## reaction HfCpCl3* + SiCl3* → HfCpCl2* + SiCl4* on Si-terminated HfSi(210) (axes b < c < a)
harmonic transition-state theory on rev-vdW-DF2 results
remark: this method missed its lab check on barriers
log10 of the forward rate coefficient in s⁻¹ per surface site at 200 °C, for unit coverages of the reactants: -6.8
log10 of the forward rate coefficient in s⁻¹ per surface site at 300 °C, for unit coverages of the reactants: -3.1
log10 of the forward rate coefficient in s⁻¹ per surface site at 400 °C, for unit coverages of the reactants: -0.5

## SiOC(CH3)(CHC(CH3)(O))(a) fragmentation to acac(a) + Si(a) on (100)-oriented iridium, acac: acetylacetonate
harmonic transition-state theory on RPBE//rev-vdW-DF2 results
remark: the barrier may be too low, as DFT didn't follow the whole path
log₁₀ of the forward rate constant kf (s⁻¹) at 200 °C: 5.0
log₁₀ of the forward rate constant kf (s⁻¹) at 300 °C: 6.4
log₁₀ of the forward rate constant kf (s⁻¹) at 400 °C: 7.3
lg(k_rev/s⁻¹) at 300 °C, site-normalised, unit coverages: 6.3

## the reaction CH3CH(CH3)OH* → CH3CH(CH3)O* + H* on Ru(0001) precovered with 2.9 PF3 per nm², 1.02 nm² cell
harmonic transition-state theory on rev-vdW-DF2 results
remark: this method missed its lab check on clean surfaces' barriers; may be too fast, as any rise to the separated fragments isn't counted
log₁₀ of the forward rate constant kf (s⁻¹) at 200 °C: 6.6
log₁₀ of the forward rate constant kf (s⁻¹) at 300 °C: 7.7
log₁₀ of the forward rate constant kf (s⁻¹) at 400 °C: 8.4

## N2O* → N2* + O* on acac-precovered Mo(110) (2.3 acac/nm²), 1.75 nm² cell, acac: acetylacetonate
harmonic transition-state theory on RPBE//rev-vdW-DF2 results
remark: the layer rearranges into a higher form than its reference, and a lower one may exist; an adsorbed state may be short-lived; it may split as it lands; the layer has a lower arrangement that the search missed
log₁₀ of the forward rate constant kf (s⁻¹) at 200 °C: 12.9
log₁₀ of the forward rate constant kf (s⁻¹) at 300 °C: 12.9
log₁₀ of the forward rate constant kf (s⁻¹) at 400 °C: 13.0

## the reaction Co(EtCp)2* → Co(cyclo[C(CHCH3)CHCHCHCH])(EtCp)* + H* on Si-terminated CoSi2(111) precovered with 5.4 Cl per nm², 1.49 nm² cell
harmonic transition-state theory on RPBE//rev-vdW-DF2 results
remark: includes a transfer of charge that depends on the cell, and is probably overstated; may be too fast, as any rise to the separated fragments isn't counted
log₁₀ of the forward rate constant kf (s⁻¹) at 200 °C: -0.7
log₁₀ of the forward rate constant kf (s⁻¹) at 300 °C: 1.7
log₁₀ of the forward rate constant kf (s⁻¹) at 400 °C: 3.4

## the reaction cyclo[CCHCHCHCHCH]* → cyclo[CCCHCHCHCH]* + H* on Si/Ti-terminated C54-TiSi2(131) (axes a < b < c)
harmonic transition-state theory on rev-vdW-DF2 results
remark: this method missed its lab check on barriers
log₁₀ of the forward rate constant kf (s⁻¹) at 200 °C: 5.4
log₁₀ of the forward rate constant kf (s⁻¹) at 300 °C: 6.8
log₁₀ of the forward rate constant kf (s⁻¹) at 400 °C: 7.8
lg(k_rev/s⁻¹) at 300 °C, site-normalised, unit coverages: 7.7

## the reaction Al(N(CH3)2)Br2* → AlBr2* + N(CH3)2* on Al-terminated D023-ZrAl3(110)
harmonic transition-state theory on rev-vdW-DF2 results
remark: this method missed its lab check on barriers
log₁₀ of the forward rate constant kf (s⁻¹) at 200 °C: 5.5
log₁₀ of the forward rate constant kf (s⁻¹) at 300 °C: 6.9
log₁₀ of the forward rate constant kf (s⁻¹) at 400 °C: 7.9
lg(k_rev/s⁻¹) at 300 °C, site-normalised, unit coverages: 6.2
log10 of the fraction of gas-phase collisions with the surface that lead to reaction at 300 °C: 0.0

## reaction Rh(hfac)(CO)2* + O* → Rh(CF3C(O)CC(CF3)O)(CO)2* + OH* on Rh(100), hfac: hexafluoroacetylacetonate
harmonic transition-state theory on rev-vdW-DF2 results
remark: this method missed its lab check on barriers; the barrier may be too low, as DFT didn't follow the whole path
log10 of the forward rate coefficient in s⁻¹ per surface site at 200 °C, for unit coverages of the reactants: 1.2
log10 of the forward rate coefficient in s⁻¹ per surface site at 300 °C, for unit coverages of the reactants: 3.2
log10 of the forward rate coefficient in s⁻¹ per surface site at 400 °C, for unit coverages of the reactants: 4.6
lg(k_rev/s⁻¹) at 300 °C, site-normalised, unit coverages: 4.9

## elementary step Mo((CH3)3CN)2(NH3)* → Mo((CH3)3CN)2* + NH3* on the Mo/N-terminated β-Mo2N(001) surface
harmonic transition-state theory on r2SCAN+rVV10//rev-vdW-DF2 results
remark: the same calculation in rev-vdW-DF2 missed its lab check on barriers; the program warned about an electronic state
log₁₀ of the forward rate constant kf (s⁻¹) at 200 °C: 11.5
log₁₀ of the forward rate constant kf (s⁻¹) at 300 °C: 11.9
log₁₀ of the forward rate constant kf (s⁻¹) at 400 °C: 12.2
lg(k_rev/s⁻¹) at 300 °C, site-normalised, unit coverages: 4.7

## reaction Al(iPr-amd)Cl* → Al(iPr-amd)* + Cl* on Al/Cu-terminated θ-CuAl2(101), iPr-amd: N,N'-diisopropylacetamidinate
harmonic transition-state theory on RPBE//rev-vdW-DF2 results
log₁₀ of the forward rate constant kf (s⁻¹) at 200 °C: 13.0
log₁₀ of the forward rate constant kf (s⁻¹) at 300 °C: 13.1
log₁₀ of the forward rate constant kf (s⁻¹) at 400 °C: 13.1
lg(k_rev/s⁻¹) at 300 °C, site-normalised, unit coverages: 10.3

## AlH(CH3)2(ad) → Al(CH3)2(ad) + H(ad) on Al/Ir-terminated IrAl(110) precovered with PF3 at 2.9 × 10¹⁴ cm⁻², slab cell with a surface area of 1.02 nm²
harmonic transition-state theory on r2SCAN+rVV10//rev-vdW-DF2 results
remark: the same calculation in rev-vdW-DF2 missed its lab check on clean surfaces' barriers; a bond is so stretched that an adsorbate may be little more than its pieces; no saddle, as the path falls straight to the products
log₁₀ of the forward rate constant kf (s⁻¹) at 200 °C: 11.2
log₁₀ of the forward rate constant kf (s⁻¹) at 300 °C: 11.4
log₁₀ of the forward rate constant kf (s⁻¹) at 400 °C: 11.6
lg(k_rev/s⁻¹) at 300 °C, site-normalised, unit coverages: 9.2

## the reaction AlHI* → AlI* + H* on Al-terminated NiAl(100)
harmonic transition-state theory on r2SCAN+rVV10//rev-vdW-DF2 results
remark: the same calculation in rev-vdW-DF2 missed its lab check on barriers
log₁₀ of the forward rate constant kf (s⁻¹) at 200 °C: 8.7
log₁₀ of the forward rate constant kf (s⁻¹) at 300 °C: 9.5
log₁₀ of the forward rate constant kf (s⁻¹) at 400 °C: 10.1
lg(k_rev/s⁻¹) at 300 °C, site-normalised, unit coverages: 7.0